| crystal | space group | case | theory | remark | D(E) averaged from about 0.2 eV below to about 0.2 eV above EF [states/eV per atom] |
|---|---|---|---|---|---|
| CrCo | P4/mmm | (110)-oriented surface, 6.9 Å film | DFT (PBE) | doubtful | 1.426 |
| MgAg₂ | C2/m | (110)-oriented surface, 11.9 Å film | DFT-LDA | doubtful | 0.381 |
| aluminium | Fm3̄m | (111)-oriented surface, 7.0 Å film | DFT-LDA | doubtful | 0.350 |
| Ni₂PI | Pmn2₁ | (100)-oriented surface, 3.5 Å film | r2SCAN+rVV10 | - | 0.589 |